First-principles data

PBEsol predicts that the (100) surface plane of CaMgAg5 [I-4m2] (t_film = 10.6 Å) has a specific surface energy of 1.08 J/m2.
PBEsol gives the (110) surface plane of Ti2Ru5Al3 [P2/m] (t_film = 5.5 Å) a density of electronic states g(E) within roughly 0.2 eV on either side of the Fermi level of 0.790 states/eV per atom.
PBEsol gives C substituting for P (site 3 of 6) in In5Al2NP6 [P1] (1 in 12) (remark: doubtful) an energy of substitution of 2.63 eV.
PET-OMat-S (machine-learned potential) gives CrIrNi [P2_1/m] a Voigt–Reuss–Hill shear modulus of 112.2 GPa, a VRH Young's modulus of 292.3 GPa, a Voigt-Reuss-Hill Poisson ratio ν_VRH of 0.302, a longitudinal wave speed cL in a polycrystal of 5.390 km/s, a vt (polycrystal) of 2.871 km/s and a θD from elastic constants of 413.6 K.
r2SCAN+SOC predicts that a boron-for-carbon substitution (site 2 of 4) in Nb2W5C7 [P-6m2] (x_B = 4.76%) has a density of electronic states g(E) within roughly 0.4 eV on either side of the Fermi level of 0.382 states/eV per atom.
vdW-DF2 predicts that an ultrathin sheet of Sb3AsSe6 [P2_1/m] (layer count 1) (remark: doubtful: it includes the strain energy of another functional's geometry) has a formation energy per atom of -0.03 eV atom⁻¹.
HSE06 gives Hf substituting for La (site 1 of 2) in LaAlGe [P63/mmc] (1 in 12) a density of electronic states g(E) within roughly 0.4 eV on either side of the Fermi level of 0.311 states/eV per atom.
DD-r2SCANH gives a silicon-for-oxygen substitution in scrutinyite-type tin(IV) oxide (substitution level 1/16) a calculated highest occupied to lowest unoccupied eigenvalue gap of 2.137 eV.
LDA predicts that Ni3Cu2Al3 [P-1] (remark: doubtful: it includes the strain energy of another functional's geometry) has a formation energy per atom of -0.43 eV atom⁻¹.
r2SCAN predicts that a neutral titanium vacancy in TiIr4Zn2Ga [P4/mmm] (32 atoms/cell) has a density of electronic states g(E) within roughly 0.4 eV on either side of the Fermi level of 0.342 states/eV per atom.
PBEsol predicts that the (110) surface plane of Ca5Au4In [P4/mmm] (t_film = 10.1 Å) has a ⟨dNN⟩ of 2.995 angstrom, a slab thickness between the outermost nuclei of 7.981 angstrom and a min. internuclear distance of 2.913 angstrom.
vdW-DF3-opt2 gives the (001) surface plane of YAu2 [I4/mmm] (t_film = 13.4 Å) a specific surface energy of 1.43 J/m2.
r2SCAN+D3(BJ) predicts that OsHBr4Cl2 [P-1] has a formation energy per atom of -0.47 eV atom⁻¹.
HISS predicts that the (11-20) surface plane of Sc4InGaN2 [P-6m2] (t_film = 6.4 Å) has a work function φ of 2.98 eV.
rVV10 predicts that an ultrathin sheet of InNbO3 [R-3] (layer count 1) has an E_vac − E_VBM of 5.70 eV.
HSE06 gives a gold-for-palladium substitution in CsCl-type PdAl (substitution level 1/16) an energy of substitution of 1.34 eV.